clean TiN(100) versus amorphous SiO2 with a surface OH density of 4.1 per nm², initial uptake of tricarbonyl(trimethylenemethane)ruthenium after the inhibitor 1,2,4-triazole (100 Pa; a layer with a one-molecule gap in each cell wherever it stays), precursor pressure of 10 Pa by transition-state theory on r2SCAN+rVV10 (no better than guessing on published processes) (remark: this method missed its lab check on sticking probabilities; first steps on ideal surfaces, not a film's selectivity; one patch of a glass that a learned potential made; the reference surface relaxed to a lower form; the slab has a lower form; this approach missed its lab check on selectivity; uptake on TiN(100) may be too low) → log10 of the uptake rate on TiN(100) over that on SiO2 (150 °C) -8.1
o-hafnium oxide (Pca21, #29), He interstitial defect, in the energetically most favorable arrangement on its migration route by HSE06 (remark: a rival form or path lies close; not checked against measurements) → relaxation volume (charge 0) 4.2 Å³
gas-phase reaction YCp2(OtBu) → YCp2 + OtBu by a collision-limit estimate on r2SCAN-D4//PBE0-D3(BJ) (remark: not checked against measurements) → log10 of an upper bound on the high-pressure rate constant in s⁻¹ (200 °C) -32.7, log10 of an upper bound on the high-pressure rate constant in s⁻¹ (300 °C) -23.6, log10 of an upper bound on the high-pressure rate constant in s⁻¹ (400 °C) -17.2
monoclinic (P21/c) ZrO2 with Al on 6.25% of the cation sites, Sc on 6.25% of the cation sites and compensating vacancies on 3.12% of the O sites, stress-free, one quasi-random Zr28Al2Sc2O62 cell by r2SCAN+rVV10 → density 5.532 g/cm³, effective polar phonon frequency 339 cm-1
otherwise H-covered Si(111), band of the symmetric Si-Cl stretch of Cl bonded to Si (mixed with the Si-Si stretch of SiH bonded to two Cl and Si; one mode per cell) at the reacting site after the step SiH2Cl2(g) → SiHCl2* + H* (at two neighbouring top atoms (bare Si and bare Si)), 1.2 nm² cell by PBEsol (remark: not checked against measurements; the product may have lower forms) → infrared intensity (per cell, field normal to the surface) 19 km/mol
gas-phase abstraction Ru(C2H5)Cp(CO)2 + NH2 → Ru(C2H4)Cp(CO)2 + NH3 by transition-state theory with Eckart tunneling on ωB97M-V//ωB97X-D3(BJ) (remark: not checked against measurements) → log10 of the reaction probability per collision (100 °C, high-pressure limit) -7.1, log10 of the reaction probability per collision (200 °C, high-pressure limit) -6.6, log10 of the reaction probability per collision (300 °C, high-pressure limit) -6.2, log10 of the reaction probability per collision (400 °C, high-pressure limit) -5.9
wurtzite zinc oxide (P63mc, #186), substitutional Be on the Zn site, chemical potentials referenced to the elemental phases by rev-vdW-DF2 with HSE06 band edges (remark: not checked against measurements) → formation energy with Fermi level in mid gap -2.44 eV, most stable charge with Fermi level in mid gap 0.00 e
amorphous InGaZnO4 of low density (5.24 g/cm³), H atom (neighbours Zn at 1.76 Å (which has 4 O); nearest O at 2.39 and 2.56 Å) with the most spin in its sphere at interstitial H (charge 0; as H on metal; nearest metals Zn at 1.8 Å, Ga at 3.1 Å, Zn at 3.2 Å, In at 3.2 Å and In at 3.3 Å) by HSE06 on r2SCAN geometries (remark: a learned potential made the glass; this form is never the stable one in HSE06) → net s spin on the atom (in its PAW sphere) 0.294 electrons
gas-phase reaction WF6(NH3) → WF6 + NH3 by a collision-limit estimate on ωB97M(2)//PBE0-D3(BJ) (remark: not checked against measurements) → log10 of an upper bound on the high-pressure rate constant in s⁻¹ (200 °C) 12.2
LiNbO3 (R3c), LiNbO3-type structure, in hydrostatic tension by r²SCAN → triaxial modulus 3B (three times the bulk modulus) 356 GPa
gaseous Ru(C2H4), name: (ethylene)ruthenium by ωB97M-V//ωB97X-D3(BJ) → change in the cation's energy on relaxing from the neutral's geometry -0.24 eV
reaction Ru(chd)* → Ru* + chd* on Ru(10-15), chd: 1,3-cyclohexadiene by optB88-vdW//rev-vdW-DF2 (remark: the same calculation in rev-vdW-DF2 missed its lab check) → activation barrier from the adsorbed reactant 0.52 eV
polar Pca2₁ phase of ZrO2 with 6.25 cat.% Al and compensating vacancies on 1.56% of O sites, polar-phase (111) in-plane lattice, ε_∥ = +2%, this phase in its lowest-energy epitaxial orientation, single quasirandom Zr30Al2O63 supercell by LDA (remark: not checked against measurements; the best-oriented polar phase is strongly distorted) → calculated band gap (counting any defect levels) 3.51 eV
Sb(OH)⁻ formation through loss of neutral OH in DEA to gaseous Sb(OH)2 by ωB97M-V//ωB97X-D3(BJ) (remark: not checked against measurements) → thermochemical threshold energy at 0 K 2.31 eV
gaseous HfCl3(NEtMe), name: trichloro(ethylmethylamido)hafnium by binary-encounter-Bethe (BEB) theory on Hartree-Fock orbitals with an ωB97M-V threshold (remark: not checked against measurements; Hartree-Fock's electronic state may differ from DFT's) → total electron-impact ionization cross section at 70 eV 22.2 Å², total electron-impact ionization cross section at 100 eV 21.6 Å², total electron-impact ionization cross section at 200 eV 17.1 Å², total electron-impact ionization cross section at 500 eV 10.0 Å², total electron-impact ionization cross section at 1000 eV 6.06 Å²
Al-doped monoclinic HfO2 (P21/c) with Al on 6.25% of cation sites and charge-compensating vacancies on 1.56% of O sites, polar-phase (111) in-plane lattice, ε_∥ = -1%, this phase in its lowest-energy epitaxial orientation, single quasirandom Hf30Al2O63 supercell by r²SCAN (remark: not checked against measurements; the monoclinic phase is strongly distorted) → mean static permittivity (at fixed strain) 23.2, static permittivity normal to the film (at fixed strain, with its long axis at about 55° to the film's normal, its twofold axis at about 55° to the film's normal and the normal within its acute angle) 21.2, mean optical permittivity 4.46, lowest principal static permittivity (at fixed strain) 15.6, middle principal static permittivity (at fixed strain) 23.0, highest principal static permittivity (at fixed strain) 31.1
rutile-type TiO2 with 2 substitutional Ga on the Ti sublattice and 2 interstitial H per 8-formula-unit cell, stress-free P1 cell, most stable atomic arrangement found, axes from the ideal rutile unit cell (a ≤ b) by PBEsol on r2SCAN+rVV10 geometries (remark: not checked against measurements) → mean Born effective charge of Ti along a 5.23 e, mean Born effective charge of Ti along b 5.50 e, mean Born effective charge of Ti along c 6.85 e, mean Born effective charge of Ga along a 4.02 e, mean Born effective charge of Ga along b 3.83 e, mean Born effective charge of Ga along c 3.75 e
zinc blende AlN with Ca on 12.5% of the cation sites and Ti on 12.5% of the cation sites, stress-free, one quasi-random Al36Ca6Ti6N48 cell by r2SCAN+rVV10 → effective coordination number of Al 3.9, mean bond length of Al 1.905 Å, effective coordination number of Ti 3.9, mean bond length of Ti 1.920 Å, effective coordination number of Ca 4.0, mean bond length of Ca 2.246 Å
dissociation step *Al(CH3)F2 → *AlF2 + *CH3 on the (110) facet of CoAl terminated by both Al and Co by RPBE//rev-vdW-DF2 (remark: this method puts whole depositions too far uphill) → reaction energy (each species adsorbed separately) -0.09 eV
gas-phase dissociation Ph → C6H4 (SMILES c1ccccc#1) + H, parent molecule: phenyl radical by B2GP-PLYP-D3(BJ)//ωB97X-D3(BJ) (remark: not checked against measurements) → bond dissociation energy at 0 K 3.50 eV
reaction Al(Me-amd)* → Al* + Me-amd* on Al-terminated θ-CuAl2(001) precovered with 8.2 N per nm², 1.46 nm² cell, Me-amd: N,N'-dimethylacetamidinate by r2SCAN+rVV10//rev-vdW-DF2 (remark: this method puts whole depositions too far uphill; the surface itself rearranges; the layer rearranges into a higher form than its reference, and a lower one may exist; an adsorbed atom has sunk below the surface; the search may have missed a lower arrangement of the layer; may include a further rebuilding of the surface) → reaction energy (each species adsorbed separately) -0.41 eV
gas-phase dissociative ionization e⁻ + Hf(vinyl)(OMe)3 → Hf(OMe)3⁺ + C2H3 + 2 e⁻ by r2SCAN-D4//ωB97X-D3(BJ) (remark: not checked against measurements) → thermochemical threshold energy at 0 K 9.47 eV
non-crystalline In-Zn oxide of metal composition In:Zn = 5:1, Zn atom (bonded to 4 O; 3.86 Å from the defect) at an O vacancy holding one H (charge +1; as H on metal; the missing O was bonded to 4 In; nearest metals In at 2.0 Å, In at 2.2 Å, In at 2.8 Å, In at 3.0 Å and In at 3.6 Å) by HSE06 on r2SCAN geometries (remark: such values missed their lab check; a learned potential made the glass) → quadrupole coupling C_Q of ⁶⁷Zn -18.3 MHz
wurtzite gallium nitride, substitutional Pb on the Ga site, dopant-favourable growth limit, (Δμ_Pb, Δμ_Ga) = (0, -0.27) eV with respect to the elements by r2SCAN with HSE06 band edges (remark: not checked against measurements) → formation energy with Fermi level at valence band top (charge +1) 1.77 eV, formation energy with Fermi level in mid gap 3.38 eV